At the PBEsol level, the point defect Vac_Co⁰ in Fe₇Co (Im3̄m) (32-atom cell) shows a N(E) within ~0.4 eV of E_F of 0.903 states/eV per atom, a spin polarisation in the vicinity of the Fermi level of 17.07 %, a total spin moment per cell of 67.86 μB and a maximum atom-resolved spin moment of 2.351 μB.
According to PBEsol, Fe₁₂SnPbBi₂ (P6̄m2) has a N(E) within ~0.4 eV of E_F of 0.685 states/eV per atom, a spin polarisation in the vicinity of the Fermi level of -11.90 %, a maximum atom-resolved spin moment of 2.415 μB and a mixing enthalpy with respect to P6̄m2 Fe₆SnBi and P6̄m2 Fe₆PbBi of 2.357 meV per atom.
According to PBE, B substituting for C in Si2CGe (P-4m2) (25% B) has a N(E) within ~0.4 eV of E_F of 0.220 states/eV per atom.
At the r²SCAN level, W₃AlMo₂N₆ (Cm) shows a N(E) within ~0.4 eV of E_F of 0.304 states/eV per atom.
At the LAK level, SnSb₂Se₂Te₂ (R3̄m) shows a N(E) within ~0.4 eV of E_F of 0.384 states/eV per atom.
According to WC, HfScN₂ (P4/mmm) has a N(E) within ~0.4 eV of E_F of 0.203 states/eV per atom.
According to r²SCAN+D3(BJ), the point defect Vac_Te⁰ in TaWS₃Te (P3m1) (24-atom cell) has a N(E) within ~0.4 eV of E_F of 0.367 states/eV per atom.
At the PBE level, the point defect Al_Si in MoSiC₂ (P6₃mc) (1 in 8) shows a N(E) within ~0.4 eV of E_F of 0.446 states/eV per atom.
According to PBEsol, a neutral Cu interstitial in BAlSb2 (R3m) (28-atom cell) has a N(E) within ~0.4 eV of E_F of 0.172 states/eV per atom.
According to r²SCAN+rVV10, the point defect Vac_Mo⁰ in NbMoSe₄ (P6̄m2) (24-atom cell) has a N(E) within ~0.4 eV of E_F of 0.704 states/eV per atom.
According to PBE+D3(BJ), a neutral Bi vacancy in Li5Bi (R32) (24-atom cell) has a N(E) within ~0.4 eV of E_F of 0.409 states/eV per atom.
At the PBEsol level, HfNbTi2O8 (Pmmm) shows a N(E) within ~0.4 eV of E_F of 0.389 states/eV per atom.
At the PBEsol level, the point defect Vac_In⁰ in ordered In₀.₅Ga₀.₅Te (R3̄m) (28-atom cell) (remark: doubtful) shows a N(E) within ~0.4 eV of E_F of 0.332 states/eV per atom.
According to PBEsol, the point defect Au_Co in CoNi (P6̄m2) (1 in 18) has a N(E) within ~0.4 eV of E_F of 1.145 states/eV per atom, a spin polarisation in the vicinity of the Fermi level of -70.03 %, a total spin moment per cell of 39.81 μB and a maximum atom-resolved spin moment of 1.666 μB.
According to PBE, the point defect Zr_Hf in C49 hafnium disilicide (Cmcm) (25% Zr) has a N(E) within ~0.4 eV of E_F of 0.244 states/eV per atom.
According to optB88-vdW, the point defect Vac_Nb⁰ in NbWS₄ (P6̄m2) (24-atom cell) has a N(E) within ~0.4 eV of E_F of 0.276 states/eV per atom.